Calculated properties

1. 3R-stacked bilayer MoS$_2$ (AbA BcB), layers pressed together at 8 GPa, registry given from bottom to top, anions as capital letters: r²SCAN+rVV10 (remark: not checked against measurements) vertical separation between the closest atomic planes of neighboring layers 2.598 Å, potential step (top vacuum minus bottom vacuum) -138.4 mV, in-plane rigid-layer mode frequency 40.6 1/cm, interlayer breathing mode of rigid layers 71.8 1/cm, valence-band splitting Δ$_v$(K) between the two highest bands 157 meV, V$_{top}$ − V$_{bottom}$ (mean electrostatic potential at each layer's atoms) -134.6 mV
2. 3R-stacked bilayer WS$_2$ (AbA BcB), under -4% biaxial strain, stacking listed bottom to top, anions in uppercase: DFT-LDA (remark: not checked against measurements) vertical separation between the closest atomic planes of neighboring layers 3.005 Å, potential step (top vacuum minus bottom vacuum) -59.5 mV, in-plane rigid-layer mode frequency 18.5 1/cm, interlayer breathing mode of rigid layers 27.8 1/cm, valence-band splitting Δ$_v$(K) between the two highest bands 68 meV, V$_{top}$ − V$_{bottom}$ (mean electrostatic potential at each layer's atoms) -56.3 mV
3. AcBbA BcCaB-stacked bilayer Ga$_2$S$_3$ (α-In$_2$Se$_3$ structure) with the tetrahedral sides facing each other, site order: bottom to top, uppercase = anion: r²SCAN+rVV10 (remark: not checked against measurements) vertical separation between the closest atomic planes of neighboring layers 3.187 Å, potential step (top vacuum minus bottom vacuum) -5.0 mV, in-plane rigid-layer mode frequency 15.5 1/cm, interlayer breathing mode of rigid layers 28.6 1/cm, V$_{top}$ − V$_{bottom}$ (mean electrostatic potential at each layer's atoms) -6.1 mV, electron transfer from the bottom layer to the top layer 0.41 ×10¹² cm⁻²
4. monolayer WSSe (Se-W-S from bottom to top) on monolayer MoSe$_2$ with AbA BcB stacking, sites labeled bottom to top, uppercase for anions and lowercase for cations, strained to the same lattice parameter: DFT-LDA (remark: not checked against measurements) vertical separation between the closest atomic planes of neighboring layers 3.099 Å, potential step (top vacuum minus bottom vacuum) -707.2 mV, in-plane rigid-layer mode frequency 18.0 1/cm, interlayer breathing mode of rigid layers 28.0 1/cm
5. antiparallel bilayer of InSe in AbbA BaaB stacking, site order: bottom to top, uppercase = anion: rev-vdW-DF2 (remark: not checked against measurements; sensitive to the choice of valence shells) vertical separation between the closest atomic planes of neighboring layers 3.075 Å
6. 2L H-MoTe$_2$ (parallel, AbA BcB), under -1% biaxial strain, stacking listed bottom to top, anions in uppercase: optB86b-vdW (remark: not checked against measurements; sensitive to the choice of valence shells) vertical separation between the closest atomic planes of neighboring layers 3.471 Å
7. bilayer of WSSe (S-W-Se from the bottom) on MoSSe (Se-Mo-S from the bottom) in AbA BcB stacking, sites labeled bottom to top, uppercase for anions and lowercase for cations, strained to the same lattice parameter: optB86b-vdW (remark: not checked against measurements; sensitive to the choice of valence shells) vertical separation between the closest atomic planes of neighboring layers 3.015 Å
8. 3R-stacked bilayer MoSe$_2$ (AbA BcB), layers pressed together at 2 GPa, registry given from bottom to top, anions as capital letters: r²SCAN+rVV10 (remark: not checked against measurements) vertical separation between the closest atomic planes of neighboring layers 3.034 Å, potential step (top vacuum minus bottom vacuum) -74.0 mV, in-plane rigid-layer mode frequency 21.8 1/cm, interlayer breathing mode of rigid layers 38.7 1/cm, valence-band splitting Δ$_v$(K) between the two highest bands 82 meV, V$_{top}$ − V$_{bottom}$ (mean electrostatic potential at each layer's atoms) -70.7 mV
9. antiparallel bilayer SnSe$_2$ with AbC AcB stacking, layers pressed together at 4 GPa, registry given from bottom to top, anions as capital letters: optB86b-vdW (remark: not checked against measurements; sensitive to the choice of valence shells) vertical separation between the closest atomic planes of neighboring layers 2.463 Å
10. MoSSe/MoSSe bilayer (AbA BcB, bottom layer S-Mo-Se, top layer Se-Mo-S, both read upward), site order: bottom to top, uppercase = anion: DFT-LDA (remark: not checked against measurements) vertical separation between the closest atomic planes of neighboring layers 3.105 Å, potential step (top vacuum minus bottom vacuum) -50.4 mV, in-plane rigid-layer mode frequency 20.9 1/cm, interlayer breathing mode of rigid layers 31.8 1/cm, valence-band splitting Δ$_v$(K) between the two highest bands 62 meV, V$_{top}$ − V$_{bottom}$ (mean electrostatic potential at each layer's atoms) -46.4 mV
11. antiparallel MoSe$_2$-on-WSe$_2$ heterobilayer with AbA BaB stacking, sites labeled bottom to top, uppercase for anions and lowercase for cations, strained to the same lattice parameter: r²SCAN+rVV10 (remark: not checked against measurements) vertical separation between the closest atomic planes of neighboring layers 3.262 Å, potential step (top vacuum minus bottom vacuum) -34.9 mV, in-plane rigid-layer mode frequency 16.0 1/cm, interlayer breathing mode of rigid layers 28.0 1/cm, electron transfer from the bottom layer to the top layer 1.03 ×10¹² cm⁻²
12. monolayer α-In$_2$Se$_3$ (tetrahedral side up) atop monolayer α-In$_2$Se$_3$ (tetrahedral side down) in the AbBcA BaCcB arrangement, layers pressed together at 4 GPa, registry given from bottom to top, anions as capital letters: rev-vdW-DF2 (remark: not checked against measurements; a layer's own planes slip at some shifts, so it may keep its form only by symmetry; sensitive to the choice of valence shells) vertical separation between the closest atomic planes of neighboring layers 2.486 Å
13. a bilayer of MoSSe (Se-Mo-S from the bottom) on MoSe2 in AbA BcB stacking, sites lettered from the bottom, anions in capitals, strained to a common lattice: r²SCAN+rVV10 (remark: not checked against measurements) vertical separation between the closest atomic planes of neighboring layers 3.288 Å, potential step (top vacuum minus bottom vacuum) -772.9 mV, in-plane rigid-layer mode frequency 16.8 1/cm, interlayer breathing mode of rigid layers 29.7 1/cm, electron transfer from the bottom layer to the top layer 1.22 ×10¹² cm⁻²
14. 3R-stacked bilayer WSe$_2$ (AbA BcB), under +1% biaxial strain, stacking listed bottom to top, anions in uppercase: optB86b-vdW (remark: not checked against measurements; sensitive to the choice of valence shells) vertical separation between the closest atomic planes of neighboring layers 3.181 Å